Simulation summary

At the DFT (PBEsol) level, the band of the C-H stretch of CH3 bonded to N (the higher in wavenumber of 2 such; 4 modes per cell) at the reacting site after the step O-SiMe3* + Sn(NMe2)4 → O-Sn(NMe2)3* + SiMe3(NMe2) (earlier: SiMe3(NMe2) binds at O-H and loses NMe2 as HNMe2) on α-cristobalite SiO₂(101) surface with 4.9 single silanol groups per nm² (in-plane cell area of 1.6 nm²) (remark: not checked against measurements; the product may have lower forms) shows an infrared band strength per cell for out-of-plane polarisation of 12 km/mol.

At the DFT (PBEsol) level, the band of the symmetric Si-Cl stretch of Cl bonded to Si (one mode per cell) at the reacting site after the step SiCl2(g) → SiCl2* (at neighbouring atoms of two dimers in one row (bare Ge and bare Ge)) on bare Si(001)-2×1 (in-plane cell area of 2.4 nm²) (remark: not checked against measurements; the product may have lower forms) shows an infrared band strength per cell for out-of-plane polarisation of 43 km/mol.

At the r2SCAN+rVV10 level, the band of the C-H stretch of CH bonded to two C and two Ru (2 modes per cell) at the reacting site after the step RuCp2 → C10H9Ru* + H* (RuCp2 dissociates at a C-H bond of a ring) on pristine Ru(0001) (in-plane cell area of 1.0 nm²) (remark: not checked against measurements; the product may have lower forms) shows an infrared band strength per cell for out-of-plane polarisation of 0.4 km/mol.

According to r2SCAN+rVV10, the band of the Si-N stretch of NH2 bonded to Si (2 modes per cell) at the reacting site after the step N-H* + Hf(NMe2)4 → N-Hf(NMe2)3* + HNMe2 on β-Si₃N₄(101̄0) functionalized with NH₂ at 4.5/nm² and NH at 4.5/nm² (in-plane cell area of 1.3 nm²) (remark: not checked against measurements; the product may have lower forms) has an infrared band strength per cell for out-of-plane polarisation of 35 km/mol.